Relaxed structures from a DFT study of interstitial N near the interface of amorphous Al2O3 on amorphous InGaZn4O7

They can include metastable forms and reference structures, such as a clean host or a free molecule. Learned potentials proposed many of the starting structures, and made any amorphous part.

A periodic cell (Al52Ga11In11NO155Zn44, charge -1), relaxed in r2SCAN:
274
Lattice="11 0 0 0 11 0 0 0 25.5228" pbc="T T T"
Al 3.619 1.36 0.039
Zn 3.558 4.41 0.054
Zn 0.55 1.338 0.212
O 5.513 3.91 0.176
O 8.553 7.751 0.165
Al 10.677 4.582 0.357
Zn 2.219 6.992 0.399
Zn 5.074 8.637 0.377
Ga 6.637 0.502 0.534
Zn 10.501 7.909 0.466
O 7.002 9.735 0.569
In 7.55 5.815 0.678
O 3.196 8.858 0.787
Zn 8.602 2.31 1.44
O 2.97 5.613 1.438
O 5.981 7.207 1.426
O 3.94 1.876 1.697
O 10.408 1.562 1.822
O 6.852 1.383 2.13
O 7.739 3.982 2.074
O 10.838 4.472 2.144
O 0.853 7.604 2.095
In 7.73 8.453 2.115
In 5.674 3.205 2.285
Zn 4.435 6.532 2.393
O 8.632 6.582 2.543
Zn 1.335 5.697 2.59
Zn 2.333 8.918 2.625
Zn 10.723 10.891 2.784
O 9.534 9.366 2.9
O 1.662 10.7 2.972
Ga 3.027 0.968 3.051
Zn 0.305 2.771 3.173
O 4.821 4.876 3.312
Zn 10.452 7.698 3.546
O 3.764 7.936 3.607
O 6.939 9.67 3.58
In 8.903 4.818 3.658
O 4.383 0.014 3.829
O 2.142 2.449 3.789
Zn 6.283 0.694 3.893
Zn 5.262 9.005 4.349
O 5.485 2.558 4.402
O 1.942 5.471 4.445
Ga 8.615 10.052 4.552
O 10.155 3.343 4.703
In 3.403 3.838 4.709
O 10.252 0.184 4.756
Zn 5.73 5.72 4.801
O 0.873 8.377 4.851
O 9.942 6.275 4.981
Zn 2.554 7.323 5.048
O 7.546 5.019 5.322
Zn 0.919 10.3 5.299
O 7.668 0.474 5.356
O 6.341 7.401 5.391
Zn 4.253 0.478 5.728
In 0.351 4.815 5.725
O 8.895 8.625 5.662
Zn 9.389 1.604 5.906
Ga 8.079 6.875 5.902
O 4.635 4.696 6.117
O 5.156 9.776 6.145
O 2.404 0.206 6.176
In 6.39 3.276 6.27
O 1.808 3.536 6.585
In 10.682 7.918 6.61
O 3.188 7.787 6.803
Zn 6.658 10.841 6.932
O 5.351 1.464 7.02
Zn 1.49 1.621 7.012
Zn 5.235 8.108 7.023
O 8.161 2.498 7.178
O 0.547 6.124 7.4
O 0.676 9.534 7.408
Zn 2.71 9.612 7.493
O 10.664 1.482 7.561
O 8.901 7.011 7.648
Zn 4.657 5.198 8.024
Zn 2.288 6.779 8.177
O 6.101 3.967 8.345
O 5.699 6.846 8.313
Zn 9.68 2.898 8.54
Ga 1.906 3.824 8.453
O 6.844 9.814 8.526
Zn 4.223 1.216 8.578
Zn 10.988 10.861 8.639
O 2.512 2.111 8.844
Zn 7.017 2.33 8.842
Zn 10.085 5.733 8.9
O 3.822 10.324 8.913
O 3.002 5.131 9.019
In 8.313 8.482 9.087
O 0.31 3.982 9.344
O 8.676 4.477 9.41
Zn 6.913 5.391 9.521
O 9.527 10.076 9.722
O 2.337 7.785 9.776
O 5.673 1.39 9.948
O 8.621 1.997 10.081
Zn 5.435 7.61 10.057
Zn 5.743 10.336 10.141
O 10.441 7.09 10.25
O 1.153 10.948 10.222
O 7.511 7.161 10.445
O 5.138 5.825 10.688
In 2.847 9.618 10.699
Ga 8.604 0.329 10.842
In 2.129 1.671 10.946
Ga 1.1 7.24 11.001
Ga 8.509 3.591 11.172
O 4.784 8.899 11.249
Zn 0.403 4.401 11.305
Zn 3.41 5.021 11.265
Ga 5.414 2.488 11.4
O 6.704 3.816 11.419
Zn 10.794 9.903 11.377
O 3.68 3.103 11.456
O 7.18 10.443 11.461
Zn 8.98 6.949 11.727
O 3.435 0.296 11.857
O 9.627 4.918 11.865
O 1.684 5.76 12.025
O 1.222 8.77 12.026
O 0.729 2.673 12.128
O 9.853 0.376 12.182
N 4.931 5.909 12.236
O 9.443 8.628 12.67
O 8.524 2.574 12.932
Zn 6.574 5.246 12.907
Zn 4.84 7.736 12.906
O 5.643 1.625 13.133
Ga 10.25 1.925 13.119
Zn 7.781 9.558 13.052
Al 4.12 0.556 13.432
O 8.103 6.226 13.664
Zn 0.074 8.575 13.689
Zn 9.769 5.292 13.802
O 3.063 7.551 13.872
Al 2.075 6.091 14.008
Ga 7.154 2.33 14.135
Zn 1.6 2.737 14.133
Zn 4.37 3.31 14.059
O 6.405 8.343 14.121
O 3.225 1.716 14.305
O 2.754 4.443 14.25
O 0.299 6.676 14.267
O 0.274 1.25 14.424
O 10.618 3.742 14.415
O 6.285 3.987 14.426
O 4.268 10.018 14.351
O 7.251 10.675 14.626
O 1.289 9.626 14.835
Al 2.92 8.93 14.931
Al 7.622 7.317 14.989
Al 5.827 9.771 15.249
Al 0.424 10.999 15.561
O 7.86 1.882 15.812
O 9.066 7.847 15.883
Al 8.176 0.175 16.011
O 4.405 5.684 16.025
O 1.91 6.034 16.041
O 9.767 10.432 15.978
Al 10.805 3.785 16.134
Al 5.947 4.758 16.087
Al 0.271 6.712 16.087
O 4.604 3.248 16.183
Al 3.015 4.424 16.164
O 1.534 3.268 16.293
O 6.88 6.365 16.255
O 5.358 0.17 16.571
O 10.159 5.437 16.619
O 3.234 8.44 16.591
O 6.369 8.901 16.71
O 7.432 4.16 17.033
Al 9.781 8.974 16.989
O 0.955 0.53 17.073
Al 4.86 1.784 17.119
O 0.382 8.206 17.082
O 9.896 2.877 17.268
Al 3.521 6.494 17.394
Al 1.646 2.002 17.548
Al 7.997 2.541 17.545
Al 8.575 5.401 17.545
Al 6.441 7.462 17.803
Al 1.977 8.676 17.826
O 7.766 10.988 17.751
O 3.312 1.539 17.965
O 3.107 4.727 17.957
Al 6.097 10.243 17.985
O 6.192 2.326 18.221
O 5.039 6.567 18.442
O 7.801 6.615 18.597
O 2.45 7.216 18.634
O 9.524 9.433 18.691
O 2.241 10.042 18.866
O 1.122 2.933 18.956
O 8.812 1.901 19.108
Al 10.222 3.084 19.115
O 9.197 4.589 19.108
O 6.008 8.825 19.096
O 5.107 0.131 19.343
Al 8.961 0.137 19.254
Al 3.349 0.351 19.276
Al 2.528 4.186 19.504
Al 5.76 3.094 19.729
O 3.962 3.099 20.125
O 6.466 4.69 20.064
O 1.145 5.306 20.07
Al 5.201 5.93 20.079
Al 10.028 8.5 20.085
Al 8.199 5.627 20.162
O 0.752 8.414 20.183
O 10.695 0.261 20.285
Al 2.039 6.969 20.338
Al 1.2 10.149 20.444
O 9.369 6.986 20.489
O 3.581 5.578 20.646
Al 5.056 8.643 20.578
O 7.776 10.808 20.573
O 2.466 0.423 20.818
Al 6.123 0.34 20.871
O 10.534 3.044 20.957
O 3.327 8.337 20.993
O 5.931 2.066 21.161
O 5.863 7.152 21.198
Al 0.569 4.383 21.429
Al 10.751 1.444 21.683
O 9.534 9.191 21.659
O 5.314 9.983 21.674
Al 4.287 2.625 21.86
O 2.182 3.777 22.049
O 8.366 5.553 22.039
O 1.839 6.643 22.149
Al 9.035 7.299 22.205
Al 8.419 10.488 22.243
O 0.96 10.076 22.39
O 9.242 1.137 22.542
Al 3.286 5.335 22.515
Al 2.358 0.327 22.61
O 3.977 1.149 22.791
O 4.72 4.084 22.822
Al 2.983 8.068 22.762
O 1.074 1.629 22.943
O 6.847 0.319 23.013
O 10.783 4.824 22.973
O 7.634 7.952 23.004
Al 5.979 7.218 23.088
O 4.216 6.823 23.173
O 10.44 7.496 23.292
O 7.55 3.379 23.408
Al 8.952 4.585 23.354
Al 10.623 9.31 23.395
Al 5.078 10.562 23.399
O 3.27 9.843 23.496
Al 7.902 1.661 23.57
Al 0.824 6.361 23.673
Al 1.647 3.274 23.779
O 8.973 9.951 23.91
Al 6.04 4.223 24.011
O 2.275 5.097 24.097
O 5.753 8.863 24.098
O 6.546 5.883 24.212
O 1.941 7.868 24.236
Al 7.7 8.895 24.559
O 3.034 2.754 24.755
Al 2.118 9.576 25.013
O 5.046 0.413 25.096
O 0.4 3.168 25.113
O 9.068 4.729 25.137
O 0.297 9.536 25.109
O 8.01 1.478 25.294
O 0.333 6.15 25.438
O 2.17 0.338 25.461

A periodic cell (Al52Ga11In11NO155Zn44, charge +3), relaxed in r2SCAN:
274
Lattice="11 0 0 0 11 0 0 0 25.5228" pbc="T T T"
O 2.155 0.355 0.006
Al 3.6 1.385 0.069
Zn 3.556 4.413 0.073
Zn 0.527 1.352 0.219
O 5.515 3.927 0.184
O 8.538 7.762 0.176
Al 10.653 4.598 0.381
Zn 2.22 6.987 0.408
Zn 5.072 8.668 0.403
Ga 6.632 0.513 0.518
Zn 10.489 7.922 0.467
O 6.97 9.739 0.597
In 7.535 5.818 0.675
O 3.192 8.861 0.806
Zn 8.615 2.317 1.424
O 6.004 7.206 1.428
O 2.978 5.61 1.459
O 3.933 1.909 1.725
O 10.41 1.565 1.854
O 6.868 1.38 2.124
O 7.752 3.987 2.078
O 0.877 7.604 2.083
In 7.738 8.448 2.125
O 10.832 4.48 2.174
In 5.696 3.192 2.273
Zn 4.466 6.511 2.373
Zn 1.347 5.701 2.595
O 8.713 6.611 2.583
Zn 2.363 8.886 2.651
Zn 10.719 10.89 2.784
O 9.542 9.357 2.954
O 1.675 10.677 3.047
Ga 3.052 0.948 3.057
Zn 0.345 2.773 3.173
O 4.897 4.873 3.324
Zn 10.479 7.665 3.498
In 8.964 4.811 3.629
O 3.804 7.887 3.622
O 6.96 9.548 3.68
Zn 6.344 0.557 3.797
O 4.426 10.945 3.763
O 2.155 2.409 3.858
O 5.407 2.464 4.421
Zn 5.232 8.973 4.419
O 1.957 5.443 4.452
In 3.454 3.848 4.641
Ga 8.683 9.991 4.607
O 10.218 3.358 4.732
O 10.321 0.14 4.793
Zn 5.762 5.777 4.817
O 0.972 8.358 4.797
O 9.972 6.311 5.054
Zn 2.639 7.258 5.073
Zn 1.099 10.316 5.148
O 7.685 0.425 5.315
O 7.58 5.003 5.263
Zn 4.389 0.634 5.609
O 6.399 7.389 5.576
Zn 9.447 1.586 5.817
In 0.39 4.834 5.761
Ga 8.174 6.856 5.9
O 8.955 8.648 5.85
O 2.53 0.295 6.106
In 6.469 3.259 6.133
O 4.677 4.671 6.081
O 4.995 9.763 6.202
In 10.824 7.967 6.549
O 1.865 3.618 6.686
Zn 1.534 1.712 6.783
O 3.334 7.654 6.826
Zn 6.659 10.741 6.833
O 5.482 1.438 7.064
O 8.221 2.443 7.08
Zn 5.405 8.106 7.207
Zn 3.001 9.606 7.241
O 0.933 9.48 7.38
O 10.784 1.5 7.509
O 0.6 6.187 7.452
O 8.743 6.824 7.736
Zn 4.71 5.103 7.953
O 6.263 3.983 8.21
Zn 2.385 6.798 8.223
O 6.787 9.555 8.348
Zn 9.731 2.844 8.396
Zn 4.232 1.136 8.508
Ga 2.014 3.808 8.541
O 5.644 6.728 8.544
Zn 0.169 10.845 8.462
Zn 6.952 2.21 8.636
Zn 7.334 5.582 8.716
Zn 10.311 5.716 8.941
O 3.894 10.252 8.889
O 2.657 2.135 8.958
O 3.167 5.108 9.139
In 8.325 8.417 9.116
O 8.851 4.431 9.189
O 0.463 4.014 9.468
O 9.62 10.031 9.524
O 5.725 1.283 9.888
O 2.34 7.66 9.898
O 8.634 1.943 9.978
Zn 5.696 10.143 9.958
O 1.216 10.94 10.145
O 7.584 6.991 10.446
O 10.403 7.043 10.395
Zn 5.601 7.205 10.411
Ga 8.588 0.23 10.567
In 2.88 9.547 10.608
Ga 8.451 3.624 10.839
In 2.182 1.649 10.954
Zn 3.548 5.102 11.118
Ga 1.081 7.173 11.098
Zn 10.897 9.925 11.14
O 4.794 8.786 11.202
O 7.269 10.166 11.151
Ga 5.466 2.335 11.339
O 6.689 3.729 11.33
Zn 0.45 4.283 11.429
O 3.807 3.169 11.625
O 3.394 0.205 11.833
O 9.604 4.691 11.783
Zn 8.985 6.735 11.785
O 4.981 6.09 11.996
O 1.082 8.754 12.048
O 9.646 0.066 12.121
O 0.665 2.467 12.145
O 1.763 5.689 12.067
Zn 6.446 5.096 12.716
Zn 7.801 9.78 12.939
O 5.613 1.396 13.022
Ga 10.167 1.606 12.965
Zn 4.863 7.909 12.954
O 8.552 2.51 13.101
O 9.143 8.328 13.272
Al 4.043 0.483 13.415
O 8.028 5.959 13.498
Zn 4.187 3.272 13.724
Zn 9.234 4.457 13.697
Zn 0.037 8.56 13.713
Al 2.11 6.089 13.896
O 3.164 7.53 13.898
O 6.524 8.511 14.021
Ga 7.082 1.97 14.109
O 3.12 1.705 14.197
Zn 1.425 2.616 14.19
O 6.166 3.747 14.254
O 2.865 4.532 14.363
O 0.517 6.784 14.37
O 4.262 9.993 14.399
O 0.02 1.191 14.479
O 10.832 3.926 14.461
Al 8.017 7.495 14.465
O 7.234 10.889 14.611
O 1.294 9.664 14.815
Al 2.891 8.912 14.972
Al 5.857 9.82 15.261
O 6.567 6.346 15.385
N 5.401 6.728 15.535
Al 0.31 10.916 15.589
O 7.802 1.963 15.896
O 9.643 10.275 15.941
Al 6.037 4.241 15.968
Al 8.18 0.255 16.094
O 4.749 5.751 16.066
Al 0.471 6.7 16.129
O 8.834 7.587 16.057
O 4.534 3.261 16.196
Al 10.844 3.858 16.177
Al 2.909 4.306 16.219
O 2.101 6.006 16.21
O 1.52 3.182 16.313
O 5.356 0.252 16.571
O 3.139 8.411 16.647
O 7.574 4.386 16.824
O 10.359 5.491 16.751
O 6.301 8.944 16.77
Al 9.647 8.842 17.005
O 0.805 0.488 17.101
O 0.326 8.226 17.058
Al 4.812 1.813 17.203
O 9.895 2.953 17.271
Al 8.736 5.567 17.538
Al 3.35 6.55 17.526
Al 1.546 1.93 17.6
Al 8.052 2.711 17.558
O 7.728 0.034 17.792
Al 1.875 8.749 17.892
O 3.236 1.541 17.957
O 3.219 4.742 17.966
Al 6.054 10.397 18.035
O 6.192 2.588 18.138
Al 6.355 7.741 18.088
O 4.954 6.715 18.439
O 7.691 6.679 18.43
O 2.302 7.26 18.701
O 9.446 9.444 18.671
O 1.098 2.979 18.943
O 2.243 10.097 18.912
O 8.792 1.97 19.093
O 9.124 4.646 19.083
Al 10.212 3.145 19.15
O 5.909 9.021 19.211
Al 8.942 0.193 19.276
Al 3.328 0.432 19.347
O 5.115 0.361 19.331
Al 2.521 4.221 19.53
Al 5.727 3.167 19.747
O 6.413 4.789 20.035
O 3.928 3.116 20.113
O 1.099 5.313 20.083
Al 5.125 6.001 20.09
Al 9.948 8.566 20.095
Al 8.117 5.641 20.18
O 0.672 8.46 20.185
O 10.65 0.295 20.277
Al 1.933 7.006 20.402
O 9.174 7.084 20.426
Al 1.159 10.186 20.491
O 3.524 5.605 20.637
O 7.748 10.863 20.582
Al 4.947 8.715 20.677
O 2.407 0.491 20.851
Al 6.123 0.44 20.961
O 10.517 3.071 20.963
O 3.231 8.383 21.032
O 5.917 2.173 21.184
O 5.803 7.223 21.186
Al 0.566 4.39 21.468
Al 10.726 1.468 21.707
O 9.493 9.225 21.676
O 5.209 10.096 21.674
Al 4.226 2.684 21.885
O 8.381 5.564 22.023
O 2.188 3.787 22.062
O 1.79 6.653 22.179
Al 8.986 7.33 22.199
Al 8.392 10.524 22.258
O 0.911 10.12 22.398
O 9.215 1.166 22.548
Al 2.319 0.371 22.648
Al 3.258 5.368 22.551
O 3.942 1.196 22.803
O 4.695 4.141 22.826
Al 2.925 8.106 22.81
O 6.804 0.378 22.971
O 1.036 1.667 22.976
O 10.773 4.825 23
O 7.593 7.968 23.011
Al 5.939 7.254 23.119
O 4.177 6.869 23.17
O 10.403 7.514 23.277
O 7.53 3.417 23.407
Al 8.939 4.605 23.366
Al 10.584 9.337 23.417
Al 5.021 10.612 23.425
O 3.217 9.884 23.527
Al 7.876 1.703 23.566
Al 0.779 6.376 23.702
Al 1.622 3.302 23.818
O 8.926 9.978 23.922
Al 6.021 4.25 24.015
O 2.253 5.119 24.119
O 5.718 8.909 24.098
O 6.517 5.912 24.21
O 1.894 7.891 24.267
Al 7.673 8.905 24.575
O 3.017 2.771 24.772
O 5.029 0.448 25.108
O 9.049 4.744 25.149
O 0.263 9.569 25.126
Al 2.09 9.599 25.062
O 0.383 3.187 25.151
O 7.996 1.494 25.285
O 0.305 6.164 25.457

A periodic cell (Al52Ga11In11NO155Zn44, net moment 1 μB), relaxed in r2SCAN:
274
Lattice="11 0 0 0 11 0 0 0 25.5228" pbc="T T T"
Al 3.618 1.376 0.05
Zn 3.57 4.422 0.044
Zn 0.549 1.35 0.212
O 5.523 3.916 0.168
O 8.555 7.762 0.166
Al 10.676 4.595 0.354
Zn 2.231 6.998 0.398
Zn 10.508 7.919 0.441
Zn 5.082 8.645 0.374
Ga 6.64 0.509 0.515
O 6.996 9.738 0.58
In 7.551 5.816 0.66
O 3.205 8.865 0.796
Zn 8.619 2.299 1.438
O 2.987 5.615 1.44
O 6.001 7.2 1.421
O 3.954 1.877 1.711
O 10.421 1.55 1.84
O 6.872 1.362 2.128
O 7.757 3.979 2.062
O 10.848 4.476 2.143
O 0.874 7.603 2.085
In 7.741 8.448 2.116
In 5.699 3.194 2.279
Zn 4.463 6.516 2.388
Zn 1.355 5.698 2.589
O 8.687 6.593 2.558
Zn 2.364 8.896 2.647
Zn 10.727 10.885 2.812
O 9.536 9.354 2.948
O 1.673 10.675 3.029
Ga 3.048 0.944 3.054
Zn 0.334 2.772 3.164
O 4.864 4.872 3.327
Zn 10.476 7.668 3.522
In 8.941 4.81 3.638
O 3.791 7.895 3.63
O 6.943 9.562 3.657
O 2.157 2.422 3.807
O 4.404 10.97 3.814
Zn 6.309 0.605 3.851
O 5.483 2.502 4.386
O 1.951 5.442 4.448
Zn 5.264 8.929 4.459
Ga 8.643 9.991 4.604
O 10.194 3.344 4.701
In 3.428 3.825 4.676
O 10.28 0.137 4.797
Zn 5.729 5.739 4.844
O 0.92 8.341 4.834
O 9.959 6.275 5.033
Zn 2.605 7.278 5.083
O 7.558 5.002 5.271
Zn 1.002 10.279 5.264
O 7.662 0.411 5.356
O 6.344 7.368 5.588
Zn 4.304 0.512 5.689
In 0.379 4.792 5.747
O 8.919 8.606 5.79
Zn 9.431 1.557 5.901
Ga 8.119 6.834 5.919
O 4.649 4.644 6.106
O 2.458 0.215 6.177
In 6.451 3.221 6.182
O 5.039 9.735 6.217
O 1.849 3.556 6.645
In 10.748 7.899 6.594
O 3.273 7.686 6.839
Zn 6.639 10.767 6.909
O 5.405 1.431 7.037
Zn 1.539 1.63 6.994
O 8.205 2.451 7.128
Zn 5.37 8.131 7.277
O 0.585 6.125 7.429
O 0.791 9.476 7.393
Zn 2.861 9.568 7.404
O 10.723 1.465 7.562
O 8.756 6.85 7.728
Zn 4.691 5.099 7.991
O 6.25 4.001 8.216
Zn 2.361 6.749 8.223
O 6.747 9.555 8.407
Zn 9.713 2.84 8.518
Ga 1.988 3.793 8.511
Zn 4.247 1.115 8.568
O 5.596 6.731 8.572
Zn 0.077 10.812 8.581
Zn 6.991 2.301 8.777
O 2.58 2.073 8.862
Zn 7.291 5.575 8.891
Zn 10.239 5.681 8.927
O 3.873 10.23 8.951
O 3.121 5.077 9.13
In 8.333 8.453 9.149
O 8.798 4.423 9.345
O 0.404 3.962 9.4
O 9.54 10.08 9.616
O 5.698 1.32 9.914
O 2.37 7.67 9.856
O 8.584 1.981 10.033
Zn 5.688 10.141 10.089
O 10.43 7.087 10.248
O 1.19 10.898 10.19
O 7.535 7.022 10.425
Zn 5.523 7.246 10.449
In 2.877 9.524 10.733
Ga 8.593 0.307 10.758
In 2.134 1.635 10.933
Ga 1.076 7.199 11.039
Ga 8.431 3.599 11.1
Zn 3.473 5.043 11.202
O 6.614 3.809 11.323
Zn 10.802 9.886 11.294
O 7.226 10.271 11.278
Ga 5.41 2.393 11.37
Zn 0.382 4.357 11.358
O 4.781 8.773 11.354
O 3.708 3.118 11.511
Zn 8.973 6.889 11.74
O 3.392 0.25 11.85
O 9.58 4.881 11.847
O 4.965 6.029 11.915
O 1.688 5.711 12.04
O 1.172 8.756 12.013
O 9.818 0.308 12.122
O 0.73 2.615 12.123
O 9.379 8.577 12.655
O 8.502 2.504 12.846
Zn 6.458 5.151 12.809
O 5.631 1.451 13.036
Ga 10.222 1.86 13.045
Zn 7.732 9.551 12.985
Zn 4.758 7.588 13.171
Al 4.082 0.509 13.413
O 7.963 6.159 13.651
Zn 0.01 8.585 13.662
Zn 9.635 5.228 13.798
O 2.879 7.568 13.838
Zn 4.348 3.27 14.018
Al 1.942 6.07 13.974
Ga 7.16 2.087 14.059
Zn 1.566 2.714 14.123
O 6.453 8.412 14.114
O 2.76 4.469 14.247
O 0.186 6.666 14.215
O 3.219 1.705 14.29
O 6.308 3.761 14.268
O 0.214 1.247 14.402
O 10.626 3.768 14.387
O 4.216 9.988 14.373
O 7.223 10.779 14.563
N 5.024 6.055 14.746
O 1.218 9.634 14.823
Al 2.833 8.929 14.928
Al 7.614 7.32 14.963
Al 5.811 9.823 15.223
Al 0.364 0.005 15.548
O 7.903 1.883 15.79
O 9.086 7.837 15.842
Al 6.049 4.73 15.86
Al 8.146 0.184 16.015
O 4.391 5.857 16.006
O 1.815 6.031 15.983
Al 0.158 6.745 16.035
O 9.718 10.423 15.966
O 4.589 3.387 16.142
Al 10.763 3.816 16.111
Al 2.906 4.449 16.136
O 1.5 3.27 16.262
O 6.942 6.392 16.309
O 5.354 0.251 16.528
O 10.089 5.449 16.592
O 3.15 8.422 16.594
O 6.331 8.953 16.69
O 7.451 4.159 16.899
Al 9.739 8.98 16.987
O 0.926 0.528 17.052
Al 4.844 1.879 17.071
O 0.336 8.217 17.073
O 9.914 2.871 17.256
Al 3.437 6.624 17.428
Al 1.599 2.01 17.526
Al 8.009 2.57 17.503
Al 8.479 5.468 17.492
O 7.735 0.005 17.748
Al 6.415 7.526 17.82
Al 1.891 8.731 17.844
O 3.292 1.592 17.908
O 3.096 4.835 17.884
Al 6.056 10.31 17.971
O 6.178 2.396 18.174
O 4.988 6.634 18.413
O 7.76 6.666 18.621
O 2.376 7.275 18.654
O 9.49 9.454 18.682
O 1.122 2.988 18.918
O 2.23 10.1 18.854
O 8.789 1.93 19.085
Al 10.198 3.124 19.093
O 9.136 4.608 19.052
O 5.961 8.883 19.079
Al 8.936 0.168 19.248
O 5.086 0.199 19.323
Al 3.33 0.425 19.254
Al 2.522 4.245 19.447
Al 5.746 3.135 19.7
O 6.443 4.734 20.035
O 3.94 3.147 20.069
O 1.14 5.331 20.063
Al 8.192 5.652 20.147
Al 5.188 5.979 20.054
Al 10.007 8.53 20.079
O 0.732 8.466 20.169
O 10.674 0.292 20.268
Al 2.009 7.009 20.357
Al 1.185 10.196 20.438
O 9.382 6.999 20.48
O 3.567 5.618 20.619
Al 5.027 8.687 20.575
O 7.754 10.841 20.567
O 2.445 0.482 20.8
Al 6.103 0.388 20.864
O 10.531 3.069 20.929
O 3.3 8.376 20.995
O 5.896 2.112 21.137
O 5.845 7.198 21.179
Al 0.585 4.389 21.419
Al 10.737 1.47 21.672
O 9.515 9.214 21.653
O 5.288 10.03 21.66
Al 4.236 2.672 21.829
O 2.203 3.783 22.044
O 8.366 5.567 22.024
O 1.83 6.666 22.151
Al 9.035 7.314 22.197
Al 8.402 10.513 22.235
O 0.947 10.112 22.375
O 9.233 1.159 22.532
Al 3.288 5.364 22.506
Al 2.347 0.361 22.597
O 3.96 1.189 22.774
O 4.713 4.115 22.804
Al 2.975 8.1 22.767
O 1.059 1.658 22.939
O 6.833 0.354 23
O 10.793 4.83 22.962
O 7.633 7.957 23.003
Al 5.973 7.241 23.076
O 4.21 6.853 23.159
Al 8.956 4.598 23.338
O 10.439 7.518 23.287
O 7.55 3.4 23.398
Al 10.614 9.338 23.386
Al 5.066 10.599 23.39
O 3.256 9.877 23.499
Al 7.897 1.684 23.564
Al 0.821 6.377 23.672
Al 1.644 3.293 23.782
O 8.958 9.971 23.904
Al 6.035 4.238 23.993
O 2.278 5.114 24.09
O 5.751 8.89 24.089
O 6.532 5.901 24.201
O 1.941 7.888 24.242
Al 7.696 8.903 24.556
O 3.024 2.766 24.765
Al 2.119 9.594 25.026
O 5.046 0.438 25.088
O 0.395 3.179 25.117
O 9.071 4.749 25.122
O 0.294 9.559 25.1
O 8.013 1.491 25.287
O 0.336 6.161 25.434
O 2.173 0.348 25.503
